DFT results

compound & method & remark & result \\
\hline
a-SiO$_2$/largely crystalline HfO$_2$ with a mixed GeO_x–LiO_x layer (50% Ge, 50% Li, dose 3.6×10¹⁴ cations/cm²) & DFT-r2SCAN & a learned potential made the glass; this method failed its lab check & gate threshold voltage shift -0.476 V; increase in total thickness (Δd) 0.917 angstrom; per-cation energy referenced to the corresponding crystalline oxide -0.224 eV \\
V3Si on diamond(001) & r²SCAN with HSE06 band edges & this method failed its lab check & electron injection barrier 3.13 eV; hole injection barrier 2.16 eV \\
In(101) on NaF(001) & r²SCAN+rVV10 with HSE06 band edges & - & electron injection barrier 3.23 eV \\
film of P4/mmm FeNi(001) on I-42m Cu$_2$CdGeSe$_4$(001) & r²SCAN+rVV10 & this method failed a lab check: work of separation & interface separation energy 2.16 J/m² \\
Os$_3$Zn/Al$_2$O$_3$ gate stack & DFT-r2SCAN & a learned potential made the glass; this method failed a lab check: effective work function on HfO₂ & effective work function 4.312 eV \\
film of Ti$_{0.3}$Si$_{0.7}$O$_2$ on InP & r²SCAN with hybrid band edges & a learned potential made the glass; this method failed its lab check & conduction band discontinuity (Ti0.3Si0.7O2 minus InP) 2.582 eV; valence band discontinuity (barrier for holes from InP into Ti0.3Si0.7O2) 3.30 eV \\
film of C2/m MnPS$_3$(001) on F-43m ZnTe(110) & r²SCAN+rVV10 & - & interface separation energy 0.18 J/m²; smallest cross-interface atomic separation 3.68 angstrom; interfacial dipole -0.04 eV \\
film of Pa-3 SrN$_2$O$_6$(111) on P6$_3$/mmc WS$_2$(0001) & r²SCAN+rVV10 & - & interface separation energy 0.20 J/m²; smallest cross-interface atomic separation 3.02 angstrom; interfacial dipole 0.01 eV \\